Formula, Space group, Case, Theory, Remark, Result
Al2O3 on the cation-terminated In0.5Ga0.5As(001) surface, -, As atom (bonded to 2 Ga at 2.48 Å and 2 In at 2.62 to 2.63 Å; 7.9 Å into the In0.5Ga0.5As from the interface) in a stack, HSE06 ΔSCF, atoms' shifts narrowly missed their lab check; one small model of the interface; the alloy is an ordered stand-in, ΔEB(As 3d) referenced to the average line position inside the In0.5Ga0.5As 0.01 eV
electron-induced dipolar dissociation of gaseous RhCl2Br into Br⁻ and RhCl2⁺, -, -, B2GP-PLYP-D3(BJ)//ωB97X-D3(BJ), not checked against measurements; a ground state's spin is unsure, "Eth (thermochemical, 0 K) 8.56 eV"
gaseous CFCl2Br⁻, -, "doublet, anion of: bromodichlorofluoromethane", ωB97X-D3(BJ), -, internuclear separation R(C–F) 1.345 angstrom; distance between the central C atom and a coordinating Cl atom 1.768 angstrom; internuclear separation R(C–Br) 2.653 angstrom; bromine–carbon–chlorine angle 112 °; bromine–carbon–fluorine angle 104 °; θ_Cl-C-Cl 111 °
gaseous ZrCl4(SMe2)⁻, -, "doublet, anion of: tetrachloro(dimethyl sulfide)zirconium", ωB97X-D3(BJ), -, largest Cl–Zr–S bond angle 170 °
Mn at the Σ3 (112)[1-10] symmetric tilt grain boundary in fcc Cu, -, one solute atom per 0.63 nm², DFT-r2SCAN, not checked against measurements, "ΔE_seg,FS from substitutional bulk Cu, minimum-energy site on either fracture surface, negative if bound -0.13 eV"
"dehydrated amorphous SiO2 with 1.4 free OH groups per nm² and strained, exposed Si atoms", -, "reaction Ge2H6 → Ge2H5* + H* (with the H going to the surface's O, opening one of the surface's Si-O bonds), slab cell with a surface area of 1.45 nm²", optB88-vdW//r²SCAN+rVV10, not checked against measurements; one patch of a glass that a learned potential made; the slab has a lower form, "reaction energy before product desorption, relative to the separated reactants -1.37 eV"
O at the coincidence heterointerface of Ir(111) on Si-terminated 3C-SiC(111), -, "solute at the most compressed of the Ir sites, 0.77 nm² of interface per solute, matching 4:3 surface unit cells, rotated 30°, SiC at 1.9% and 1.9% strain", DFT-r2SCAN, "not checked against measurements; an idealized interface, with no sites tried inside the SiC; the solute relaxes over 1 Å off that site", impurity segregation energy with respect to the substitutional position in bulk Ir (negative = attractive) -0.26 eV
solution reaction NH2OH + Hf(OH)3(OHf(OH)3) → Hf(OH)3(ONH2) + Hf(OH)4 (solvent: water), -, "solutes in molecular (undissociated) form, 1 M in pure water, implicit solvation only", ωB97M-V/SMD//B3LYP-D4, checked against only a few measurements, ΔG of reaction (25 °C) -9.8 kJ mol⁻¹; electronic reaction energy 1.2 kJ mol⁻¹
SiH3I on Si-terminated TiSi(210) (b < c < a setting), -, -, RPBE//rev-vdW-DF2, the same calculation in rev-vdW-DF2 missed its lab check, "adsorption energy E_ads (negative = bound) -0.76 eV; formation energy referenced to gas-phase SiH4, HI and H2 -1.37 eV"
two-atom system of uncharged Tc and Pt in free space, -, "lowest electronic state found, classical scattering, repulsive part of the potential, vs. center-of-mass energy", scalar-relativistic ωB97M-V, not checked against measurements, σMT(E = 100 eV) 4.93 Å²; σMT(E = 300 eV) 3.35 Å²; σMT(E = 1000 eV) 2.01 Å²; σMT(E = 3000 eV) 1.13 Å²
second transition state in the aqueous cleavage of the B-N bond of B(NH2)(OH)-NHB(NH2)2 (a cluster model of boron nitride) by F⁻, -, "3 further explicit waters, etchant at 1 mol/L, associative path; at this point: H transfer", B3LYP-D4/C-PCM, -, distance between the central B and the leaving N 1.575 angstrom; magnitude of the unstable-mode frequency 1086 cm^-1
AlH(CH3)2Br* → AlH(CH3)2* + Br* on the Al-terminated Al3Ti(110) surface, -, -, r²SCAN+rVV10//rev-vdW-DF2, the same calculation in rev-vdW-DF2 missed its lab check, reaction barrier measured from the adsorbed reactant 0.20 eV
amorphous oxide of In and Ga in the atomic ratio 1:5, -, "O atom (neighbours Ga at 1.81 Å (which has 3 O), Ga at 2.07 Å (5 O), In at 2.29 Å (6 O); 2.25 Å from the defect) at an O vacancy (charge +1; the missing O was bonded to 3 Ga; nearest metals Ga at 1.2 Å, Ga at 1.8 Å, Ga at 3.3 Å, Ga at 3.6 Å and Ga at 3.6 Å)", DFT-r2SCAN, a learned potential made the glass; this form is never the stable one in HSE06, l = 0 component of the spin population in the atom's PAW augmentation sphere 0.004 electrons; spin-up minus spin-down p occupancy of the atom's PAW sphere 0.047 electrons
otherwise H-saturated 4H-SiC(000-1), -, "reaction C2H4(g) → C2H4* (addition to dangling bonds; one C atom bonds to each site) at two neighbouring top atoms (bare C and bare C), lateral cell area of 0.98 nm²", RPBE//r²SCAN+rVV10, not checked against measurements; a structure isn't fully relaxed; its electronic state is in doubt, ΔE_ads before reaction (negative if bound) 0.17 eV
IrAl, Pm-3m, "aluminum on an iridium site at an antiphase domain boundary lying on (110), fault vector 1/2[1-11], slid laterally off the ideal configuration", PBEsol on r²SCAN geometries, not checked against measurements, segregation energy at the site closest to the fault plane (negative = bound) -0.941 eV
surface reaction Ti(NH3)F3(ads) → Ti(NH2)(HF)F2(ads) on TiN(100) with N/Ti termination, -, -, rev-vdW-DF2, this method puts whole depositions too far uphill, ΔE_rxn (species adsorbed separately) 1.37 eV